Relaxed structures from a DFT study of SiHCl3 adsorbed on Si-terminated IrSi(011) (axes b < a < c) precovered with 5.1 F per nm²

They can include metastable forms and reference structures, such as a clean host or a free molecule. Learned potentials proposed many of the starting structures, and made any amorphous part.

A slab (Cl3F8HIr48Si49), relaxed in rev-vdW-DF2 with the first 48 atoms held:
109
Lattice="13.176 0 0 -5.5698 11.9409 0 0 0 27.5" pbc="T T F"
Si 6.923 2.416 6
Si -0.296 2.818 6
Si 2.237 5.401 6
Si 8.194 5.803 6
Si -2.449 8.386 6
Si 3.507 8.788 6
Si 6.04 11.371 6
Si -1.179 11.774 6
Ir 0.398 0.6 6.788
Ir 4.62 2.107 6.788
Ir 8.888 3.585 6.788
Ir -0.066 5.092 6.788
Ir 4.201 6.571 6.788
Ir 8.423 8.078 6.788
Ir -0.485 9.556 6.788
Ir 3.737 11.063 6.788
Ir 6.696 0.194 7.05
Ir 10.963 1.672 7.05
Ir 2.009 3.179 7.05
Ir 6.277 4.657 7.05
Ir -2.677 6.164 7.05
Ir 1.59 7.643 7.05
Ir 5.812 9.15 7.05
Ir -3.096 10.628 7.05
Si 2.703 0.961 7.837
Si 8.66 1.364 7.837
Si 11.193 3.947 7.837
Si 3.973 4.349 7.837
Si 6.506 6.932 7.837
Si -0.713 7.334 7.837
Si 1.82 9.917 7.837
Si 7.777 10.319 7.837
Si 12.434 0.724 8.916
Si 5.215 1.126 8.916
Si 7.747 3.709 8.916
Si 0.528 4.111 8.916
Si 3.061 6.694 8.916
Si 9.018 7.096 8.916
Si -1.625 9.68 8.916
Si 4.331 10.082 8.916
Ir 10.131 0.415 9.704
Ir 1.222 1.894 9.704
Ir 5.444 3.401 9.704
Ir 9.712 4.879 9.704
Ir 0.758 6.386 9.704
Ir 5.025 7.864 9.704
Ir -3.929 9.371 9.704
Ir 0.339 10.849 9.704
Ir 7.508 1.501 9.877
Ir -1.372 2.957 9.878
Ir 2.823 4.488 9.879
Ir 7.108 5.94 9.886
Ir -1.865 7.472 9.877
Ir 2.431 8.928 9.879
Ir 6.623 10.459 9.874
Ir -2.255 11.914 9.878
Si 3.499 2.274 10.695
Si 9.506 2.641 10.704
Si -1.17 5.249 10.695
Si 7.306 8.239 10.685
Si 0.141 8.608 10.703
Si 2.625 11.22 10.7
Si -4.558 11.601 10.7
Si 4.788 5.634 10.76
Si 0.137 2.094 11.932
Si 6.088 2.492 11.914
Si 8.612 5.064 11.923
Si 1.43 5.488 11.945
Si 3.924 8.043 11.938
Si -3.286 8.465 11.923
Si -0.756 11.042 11.92
Si 5.197 11.45 11.931
Ir 6.852 0.263 12.472
Ir 10.963 1.844 12.485
Ir 2.176 3.254 12.493
Ir 6.277 4.825 12.512
Ir -2.526 6.225 12.456
Ir 1.577 7.821 12.506
Ir 5.967 9.219 12.461
Ir -3.106 10.798 12.479
Ir 4.157 1.297 12.692
Ir 8.358 2.827 12.717
Ir -0.513 4.301 12.711
Ir 7.972 7.275 12.689
Ir -1.021 8.808 12.703
Ir 3.277 10.26 12.713
Ir 7.473 11.793 12.713
Ir 3.694 5.826 12.854
Si 9.05 0.611 13.583
Si 1.865 0.994 13.584
Si 4.404 3.559 13.581
Si 10.356 3.987 13.578
Si -0.347 6.594 13.572
Si 5.71 7.005 13.593
Si 8.163 9.569 13.572
Si 0.969 9.97 13.585
H 3.315 5.821 14.861
F 9.21 0.585 15.182
F 1.776 1.131 15.182
F 4.601 3.416 15.174
F 10.269 4.13 15.176
F -0.314 6.607 15.179
F 5.671 7.201 15.191
F 8.319 9.533 15.17
F 0.833 10.159 15.176
Si 2.91 5.833 16.351
Cl 1.479 4.4 16.559
Cl 2.229 7.712 16.718
Cl 4.485 5.427 17.561

A slab (Cl3F8HIr48Si49), relaxed in rev-vdW-DF2 with the first 48 atoms held:
109
Lattice="13.176 0 0 -5.5698 11.9409 0 0 0 27.5" pbc="T T F"
Si 6.923 2.416 6
Si -0.296 2.818 6
Si 2.237 5.401 6
Si 8.194 5.803 6
Si -2.449 8.386 6
Si 3.507 8.788 6
Si 6.04 11.371 6
Si -1.179 11.774 6
Ir 0.398 0.6 6.788
Ir 4.62 2.107 6.788
Ir 8.888 3.585 6.788
Ir -0.066 5.092 6.788
Ir 4.201 6.571 6.788
Ir 8.423 8.078 6.788
Ir -0.485 9.556 6.788
Ir 3.737 11.063 6.788
Ir 6.696 0.194 7.05
Ir 10.963 1.672 7.05
Ir 2.009 3.179 7.05
Ir 6.277 4.657 7.05
Ir -2.677 6.164 7.05
Ir 1.59 7.643 7.05
Ir 5.812 9.15 7.05
Ir -3.096 10.628 7.05
Si 2.703 0.961 7.837
Si 8.66 1.364 7.837
Si 11.193 3.947 7.837
Si 3.973 4.349 7.837
Si 6.506 6.932 7.837
Si -0.713 7.334 7.837
Si 1.82 9.917 7.837
Si 7.777 10.319 7.837
Si 12.434 0.724 8.916
Si 5.215 1.126 8.916
Si 7.747 3.709 8.916
Si 0.528 4.111 8.916
Si 3.061 6.694 8.916
Si 9.018 7.096 8.916
Si -1.625 9.68 8.916
Si 4.331 10.082 8.916
Ir 10.131 0.415 9.704
Ir 1.222 1.894 9.704
Ir 5.444 3.401 9.704
Ir 9.712 4.879 9.704
Ir 0.758 6.386 9.704
Ir 5.025 7.864 9.704
Ir -3.929 9.371 9.704
Ir 0.339 10.849 9.704
Ir 7.508 1.496 9.882
Ir -1.37 2.961 9.878
Ir 2.82 4.487 9.878
Ir 7.118 5.946 9.877
Ir -1.865 7.472 9.88
Ir 2.431 8.928 9.877
Ir 6.624 10.456 9.88
Ir -2.259 11.915 9.883
Si 3.502 2.27 10.698
Si 9.51 2.64 10.694
Si -1.178 5.252 10.704
Si 4.812 5.635 10.699
Si 7.303 8.243 10.702
Si 0.138 8.611 10.705
Si 2.636 11.207 10.728
Si -4.567 11.601 10.727
Si 0.129 2.089 11.934
Si 6.081 2.491 11.921
Si 8.623 5.084 11.92
Si 1.402 5.492 11.933
Si 3.94 8.085 11.937
Si -3.281 8.466 11.92
Si -0.759 11.045 11.921
Si 5.212 11.454 11.933
Ir 6.846 0.265 12.482
Ir 10.955 1.854 12.486
Ir 2.167 3.256 12.48
Ir 6.272 4.827 12.466
Ir -2.514 6.235 12.487
Ir 1.598 7.83 12.498
Ir 5.988 9.222 12.502
Ir -3.097 10.801 12.498
Ir 4.163 1.31 12.708
Ir 8.351 2.847 12.693
Ir -0.517 4.3 12.718
Ir 3.677 5.833 12.718
Ir 7.974 7.278 12.704
Ir -1.013 8.802 12.714
Ir 3.293 10.297 12.775
Ir 7.483 11.794 12.76
Si 9.031 0.664 13.585
Si 1.878 1.016 13.59
Si 4.365 3.607 13.576
Si 10.35 3.993 13.581
Si -0.315 6.592 13.588
Si 5.684 6.954 13.583
Si 8.201 9.557 13.592
Si 0.96 9.974 13.589
F 9.066 0.74 15.197
F 1.807 1.169 15.19
F 4.533 3.58 15.174
F 10.245 4.118 15.181
F -0.15 6.567 15.187
F 5.663 7.009 15.19
F 8.402 9.459 15.185
F 0.819 10.117 15.185
Cl 4.023 9.595 15.803
Cl 12.042 0.011 15.869
Si 5.214 10.779 17.003
H 4.357 11.652 17.823
Cl 6.337 9.548 18.168

A slab (Cl3F8HIr48Si49), relaxed in rev-vdW-DF2 with the first 48 atoms held:
109
Lattice="13.176 0 0 -5.5698 11.9409 0 0 0 27.5" pbc="T T F"
Si 6.923 2.416 6
Si -0.296 2.818 6
Si 2.237 5.401 6
Si 8.194 5.803 6
Si -2.449 8.386 6
Si 3.507 8.788 6
Si 6.04 11.371 6
Si -1.179 11.774 6
Ir 0.398 0.6 6.788
Ir 4.62 2.107 6.788
Ir 8.888 3.585 6.788
Ir -0.066 5.092 6.788
Ir 4.201 6.571 6.788
Ir 8.423 8.078 6.788
Ir -0.485 9.556 6.788
Ir 3.737 11.063 6.788
Ir 6.696 0.194 7.05
Ir 10.963 1.672 7.05
Ir 2.009 3.179 7.05
Ir 6.277 4.657 7.05
Ir -2.677 6.164 7.05
Ir 1.59 7.643 7.05
Ir 5.812 9.15 7.05
Ir -3.096 10.628 7.05
Si 2.703 0.961 7.837
Si 8.66 1.364 7.837
Si 11.193 3.947 7.837
Si 3.973 4.349 7.837
Si 6.506 6.932 7.837
Si -0.713 7.334 7.837
Si 1.82 9.917 7.837
Si 7.777 10.319 7.837
Si 12.434 0.724 8.916
Si 5.215 1.126 8.916
Si 7.747 3.709 8.916
Si 0.528 4.111 8.916
Si 3.061 6.694 8.916
Si 9.018 7.096 8.916
Si -1.625 9.68 8.916
Si 4.331 10.082 8.916
Ir 10.131 0.415 9.704
Ir 1.222 1.894 9.704
Ir 5.444 3.401 9.704
Ir 9.712 4.879 9.704
Ir 0.758 6.386 9.704
Ir 5.025 7.864 9.704
Ir -3.929 9.371 9.704
Ir 0.339 10.849 9.704
Ir 7.508 1.496 9.882
Ir -1.37 2.96 9.877
Ir 2.82 4.488 9.878
Ir 7.118 5.945 9.878
Ir -1.865 7.471 9.879
Ir 2.431 8.929 9.877
Ir 6.624 10.456 9.879
Ir -2.259 11.914 9.883
Si 3.502 2.27 10.698
Si 9.51 2.64 10.694
Si -1.177 5.251 10.704
Si 4.812 5.635 10.701
Si 7.303 8.244 10.699
Si 0.137 8.611 10.704
Si 2.637 11.207 10.728
Si -4.57 11.603 10.73
Si 0.129 2.088 11.935
Si 6.082 2.494 11.922
Si 8.623 5.083 11.921
Si 1.403 5.492 11.933
Si 3.939 8.087 11.936
Si -3.28 8.465 11.917
Si -0.758 11.046 11.919
Si 5.213 11.455 11.935
Ir 6.847 0.266 12.481
Ir 10.955 1.854 12.487
Ir 2.167 3.256 12.481
Ir 6.272 4.83 12.471
Ir -2.514 6.235 12.485
Ir 1.597 7.831 12.496
Ir 5.988 9.223 12.499
Ir -3.096 10.801 12.497
Ir 4.164 1.311 12.708
Ir 8.352 2.847 12.693
Ir -0.517 4.301 12.718
Ir 3.678 5.835 12.72
Ir 7.973 7.277 12.7
Ir -1.013 8.803 12.712
Ir 3.294 10.297 12.775
Ir 7.484 11.794 12.768
Si 9.032 0.663 13.593
Si 1.88 1.016 13.593
Si 4.365 3.609 13.577
Si 10.35 3.993 13.582
Si -0.316 6.593 13.587
Si 5.682 6.963 13.581
Si 8.207 9.555 13.583
Si 0.959 9.974 13.586
F 9.058 0.751 15.199
F 1.812 1.169 15.193
F 4.531 3.581 15.175
F 10.245 4.124 15.18
F -0.152 6.569 15.186
F 5.662 7.038 15.19
F 8.416 9.446 15.178
F 0.816 10.114 15.182
Cl 6.438 11.892 15.831
Cl 3.924 9.616 15.877
Si 5.534 10.383 16.912
H 6.505 9.302 17.149
Cl 4.86 11.174 18.66

A slab (Cl3F8HIr48Si49), relaxed in rev-vdW-DF2 with the first 48 atoms held:
109
Lattice="13.176 0 0 -5.5698 11.9409 0 0 0 27.5" pbc="T T F"
Si 6.923 2.416 6
Si -0.296 2.818 6
Si 2.237 5.401 6
Si 8.194 5.803 6
Si -2.449 8.386 6
Si 3.507 8.788 6
Si 6.04 11.371 6
Si -1.179 11.774 6
Ir 0.398 0.6 6.788
Ir 4.62 2.107 6.788
Ir 8.888 3.585 6.788
Ir -0.066 5.092 6.788
Ir 4.201 6.571 6.788
Ir 8.423 8.078 6.788
Ir -0.485 9.556 6.788
Ir 3.737 11.063 6.788
Ir 6.696 0.194 7.05
Ir 10.963 1.672 7.05
Ir 2.009 3.179 7.05
Ir 6.277 4.657 7.05
Ir -2.677 6.164 7.05
Ir 1.59 7.643 7.05
Ir 5.812 9.15 7.05
Ir -3.096 10.628 7.05
Si 2.703 0.961 7.837
Si 8.66 1.364 7.837
Si 11.193 3.947 7.837
Si 3.973 4.349 7.837
Si 6.506 6.932 7.837
Si -0.713 7.334 7.837
Si 1.82 9.917 7.837
Si 7.777 10.319 7.837
Si 12.434 0.724 8.916
Si 5.215 1.126 8.916
Si 7.747 3.709 8.916
Si 0.528 4.111 8.916
Si 3.061 6.694 8.916
Si 9.018 7.096 8.916
Si -1.625 9.68 8.916
Si 4.331 10.082 8.916
Ir 10.131 0.415 9.704
Ir 1.222 1.894 9.704
Ir 5.444 3.401 9.704
Ir 9.712 4.879 9.704
Ir 0.758 6.386 9.704
Ir 5.025 7.864 9.704
Ir -3.929 9.371 9.704
Ir 0.339 10.849 9.704
Ir 7.508 1.497 9.883
Ir -1.37 2.961 9.879
Ir 2.82 4.485 9.878
Ir 7.113 5.944 9.882
Ir -1.865 7.472 9.878
Ir 2.432 8.932 9.879
Ir 6.624 10.459 9.878
Ir -2.255 11.917 9.88
Si 3.501 2.273 10.705
Si 9.508 2.641 10.7
Si -1.173 5.251 10.702
Si 4.797 5.635 10.731
Si 7.303 8.243 10.694
Si 0.14 8.611 10.701
Si 2.632 11.212 10.731
Si -4.557 11.601 10.705
Si 0.142 2.105 11.933
Si 6.089 2.494 11.919
Si 8.623 5.077 11.922
Si 1.422 5.5 11.937
Si 3.936 8.078 11.935
Si -3.28 8.475 11.921
Si -0.755 11.058 11.917
Si 5.202 11.451 11.935
Ir 6.855 0.272 12.498
Ir 10.969 1.852 12.483
Ir 2.18 3.27 12.5
Ir 6.281 4.829 12.484
Ir -2.516 6.237 12.473
Ir 1.585 7.838 12.502
Ir 5.983 9.223 12.489
Ir -3.099 10.809 12.487
Ir 4.164 1.315 12.714
Ir 8.362 2.84 12.71
Ir -0.508 4.311 12.721
Ir 7.984 7.284 12.694
Ir -1.017 8.813 12.702
Ir 7.48 11.802 12.72
Ir 3.698 5.85 12.781
Ir 3.283 10.279 12.77
Si 9.06 0.645 13.594
Si 1.866 1.012 13.589
Si 4.393 3.597 13.588
Si 10.359 3.993 13.579
Si -0.333 6.604 13.583
Si 5.718 6.977 13.595
Si 8.178 9.579 13.583
Si 0.947 9.989 13.585
F 9.225 0.648 15.194
F 1.775 1.15 15.188
F 4.579 3.524 15.184
F 10.265 4.132 15.177
F -0.257 6.617 15.192
F 5.787 7.037 15.201
F 8.34 9.539 15.182
F 0.76 10.132 15.18
Cl 3.81 9.364 15.819
Cl 2.817 6.119 15.867
Si 2.825 7.906 16.899
H 1.433 8.323 17.131
Cl 3.825 7.638 18.648

A slab (Cl3F8HIr48Si49), relaxed in rev-vdW-DF2 with the first 48 atoms held:
109
Lattice="13.176 0 0 -5.5698 11.9409 0 0 0 27.5" pbc="T T F"
Si 6.923 2.416 6
Si -0.296 2.818 6
Si 2.237 5.401 6
Si 8.194 5.803 6
Si -2.449 8.386 6
Si 3.507 8.788 6
Si 6.04 11.371 6
Si -1.179 11.774 6
Ir 0.398 0.6 6.788
Ir 4.62 2.107 6.788
Ir 8.888 3.585 6.788
Ir -0.066 5.092 6.788
Ir 4.201 6.571 6.788
Ir 8.423 8.078 6.788
Ir -0.485 9.556 6.788
Ir 3.737 11.063 6.788
Ir 6.696 0.194 7.05
Ir 10.963 1.672 7.05
Ir 2.009 3.179 7.05
Ir 6.277 4.657 7.05
Ir -2.677 6.164 7.05
Ir 1.59 7.643 7.05
Ir 5.812 9.15 7.05
Ir -3.096 10.628 7.05
Si 2.703 0.961 7.837
Si 8.66 1.364 7.837
Si 11.193 3.947 7.837
Si 3.973 4.349 7.837
Si 6.506 6.932 7.837
Si -0.713 7.334 7.837
Si 1.82 9.917 7.837
Si 7.777 10.319 7.837
Si 12.434 0.724 8.916
Si 5.215 1.126 8.916
Si 7.747 3.709 8.916
Si 0.528 4.111 8.916
Si 3.061 6.694 8.916
Si 9.018 7.096 8.916
Si -1.625 9.68 8.916
Si 4.331 10.082 8.916
Ir 10.131 0.415 9.704
Ir 1.222 1.894 9.704
Ir 5.444 3.401 9.704
Ir 9.712 4.879 9.704
Ir 0.758 6.386 9.704
Ir 5.025 7.864 9.704
Ir -3.929 9.371 9.704
Ir 0.339 10.849 9.704
Ir 7.507 1.5 9.879
Ir -1.372 2.961 9.879
Ir 2.821 4.477 9.885
Ir 7.12 5.946 9.876
Ir -1.867 7.471 9.879
Ir 2.432 8.931 9.877
Ir 6.623 10.456 9.879
Ir -2.256 11.915 9.877
Si 3.521 2.245 10.749
Si 9.502 2.644 10.702
Si -1.184 5.254 10.704
Si 4.82 5.626 10.691
Si 7.311 8.237 10.703
Si 0.125 8.62 10.698
Si 2.618 11.227 10.702
Si -4.549 11.597 10.7
Si 0.127 2.095 11.918
Si 6.079 2.489 11.934
Si 8.621 5.08 11.931
Si 1.393 5.474 11.924
Si 3.935 8.069 11.924
Si -3.285 8.479 11.933
Si -0.757 11.073 11.935
Si 5.204 11.45 11.923
Ir 6.863 0.261 12.496
Ir 10.959 1.847 12.48
Ir 2.161 3.255 12.502
Ir 6.274 4.834 12.474
Ir -2.521 6.242 12.487
Ir 1.585 7.812 12.463
Ir 5.973 9.219 12.486
Ir -3.097 10.818 12.498
Ir 8.355 2.836 12.715
Ir -0.528 4.297 12.717
Ir 3.666 5.828 12.694
Ir 7.972 7.287 12.718
Ir -1.012 8.818 12.715
Ir 3.287 10.268 12.71
Ir 7.471 11.787 12.703
Ir 4.168 1.336 12.811
Si 9.066 0.62 13.581
Si 1.82 1.027 13.594
Si 4.365 3.65 13.588
Si 10.347 3.99 13.584
Si -0.321 6.595 13.58
Si 5.664 6.972 13.577
Si 8.168 9.58 13.589
Si 0.991 9.942 13.581
F 9.237 0.594 15.181
F 1.611 1.179 15.18
F 4.518 3.699 15.192
F 10.248 4.123 15.183
F -0.152 6.573 15.177
F 5.565 7.098 15.176
F 8.332 9.559 15.187
F 0.981 9.98 15.187
Cl 4.588 0.447 15.704
H 6.855 2.25 15.896
Si 6.029 1.454 16.827
Cl 7.153 0.058 17.783
Cl 5.087 2.632 18.188

A slab (Cl3F8HIr48Si49), relaxed in rev-vdW-DF2 with the first 48 atoms held:
109
Lattice="13.176 0 0 -5.5698 11.9409 0 0 0 27.5" pbc="T T F"
Si 6.923 2.416 6
Si -0.296 2.818 6
Si 2.237 5.401 6
Si 8.194 5.803 6
Si -2.449 8.386 6
Si 3.507 8.788 6
Si 6.04 11.371 6
Si -1.179 11.774 6
Ir 0.398 0.6 6.788
Ir 4.62 2.107 6.788
Ir 8.888 3.585 6.788
Ir -0.066 5.092 6.788
Ir 4.201 6.571 6.788
Ir 8.423 8.078 6.788
Ir -0.485 9.556 6.788
Ir 3.737 11.063 6.788
Ir 6.696 0.194 7.05
Ir 10.963 1.672 7.05
Ir 2.009 3.179 7.05
Ir 6.277 4.657 7.05
Ir -2.677 6.164 7.05
Ir 1.59 7.643 7.05
Ir 5.812 9.15 7.05
Ir -3.096 10.628 7.05
Si 2.703 0.961 7.837
Si 8.66 1.364 7.837
Si 11.193 3.947 7.837
Si 3.973 4.349 7.837
Si 6.506 6.932 7.837
Si -0.713 7.334 7.837
Si 1.82 9.917 7.837
Si 7.777 10.319 7.837
Si 12.434 0.724 8.916
Si 5.215 1.126 8.916
Si 7.747 3.709 8.916
Si 0.528 4.111 8.916
Si 3.061 6.694 8.916
Si 9.018 7.096 8.916
Si -1.625 9.68 8.916
Si 4.331 10.082 8.916
Ir 10.131 0.415 9.704
Ir 1.222 1.894 9.704
Ir 5.444 3.401 9.704
Ir 9.712 4.879 9.704
Ir 0.758 6.386 9.704
Ir 5.025 7.864 9.704
Ir -3.929 9.371 9.704
Ir 0.339 10.849 9.704
Ir 7.507 1.501 9.879
Ir -1.37 2.964 9.88
Ir 2.821 4.485 9.88
Ir 7.12 5.945 9.879
Ir -1.866 7.471 9.888
Ir 2.432 8.931 9.878
Ir 6.623 10.455 9.879
Ir -2.254 11.916 9.879
Si 3.507 2.267 10.704
Si 9.503 2.645 10.699
Si -1.19 5.258 10.716
Si 4.821 5.626 10.704
Si 7.313 8.235 10.707
Si 0.132 8.614 10.706
Si 2.621 11.223 10.703
Si -4.551 11.597 10.697
Si 0.132 2.095 11.926
Si 6.086 2.494 11.931
Si 8.63 5.08 11.935
Si 1.407 5.477 11.923
Si 3.936 8.059 11.928
Si -3.282 8.463 11.936
Si -0.754 11.046 11.933
Si 5.2 11.444 11.928
Ir 6.853 0.263 12.484
Ir 10.961 1.838 12.471
Ir 2.17 3.249 12.487
Ir 6.281 4.83 12.486
Ir -2.511 6.235 12.522
Ir 1.594 7.815 12.481
Ir 5.969 9.217 12.48
Ir -3.1 10.799 12.484
Ir 4.164 1.311 12.718
Ir 8.361 2.833 12.713
Ir -0.517 4.296 12.719
Ir 3.678 5.817 12.717
Ir 7.971 7.287 12.727
Ir -1.008 8.803 12.722
Ir 3.279 10.264 12.714
Ir 7.474 11.793 12.701
Si 9.053 0.616 13.584
Si 1.859 1 13.584
Si 4.371 3.602 13.588
Si 10.36 3.963 13.587
Si -0.288 6.586 13.582
Si 5.666 6.972 13.59
Si 8.159 9.588 13.585
Si 0.98 9.959 13.59
F 9.222 0.593 15.181
F 1.757 1.139 15.181
F 4.535 3.577 15.186
F 10.293 4.032 15.193
F -0.064 6.534 15.176
F 5.573 7.11 15.187
F 8.251 9.636 15.186
F 0.891 10.09 15.189
Cl -3.263 7.166 16.014
H -1.419 5.356 17.353
Si -2.153 6.596 17.658
Cl -0.86 8.107 18.11
Cl 9.741 6.282 19.213
